Simulation summary

Compound, System, Method, Remark, Result
a free-standing (001) film of 6 cation layers cut from polar orthorhombic (Pca21) ZrO2, "polar axis c, with 1 × (O replaced by 2 Cl) on each face per 27 Å² cell, faces named by its polarization as cut", one-shot HSE06 on r2SCAN+rVV10 orbitals and geometries, "not checked against measurements; the film left that phase as it relaxed, and what it became depends on the search", "area-normalized excess energy ΔE/2A (average of both faces, relative to the crystal and free HCl and H2O at 0 K) 0.951 J m⁻²; energy measured from bulk monoclinic (P21/c) and reservoirs of free HCl and H2O at 0 K 326.3 meV per cation"
a free-standing (111) film of 5 cation layers cut from polar orthorhombic (Pca21) Hf0.5Zr0.5O2, "polar axis c, Hf and Zr in alternate planes, with 2 × (O replaced by NH) on each face per 45 Å² cell", LDA on r2SCAN+rVV10 geometries, not checked against measurements; includes the effect of the field from its faces' net charge, "area-normalized excess energy ΔE/2A (average of both faces, relative to the crystal and free NH3 and H2O at 0 K) 2.215 J m⁻²; energy measured from bulk monoclinic (P21/c) and reservoirs of free NH3 and H2O at 0 K 670.8 meV per cation; reaction energy ΔE per replacement of O with NH on the pristine film, consuming NH3 and releasing H2O (negative if favourable) 0.885 eV"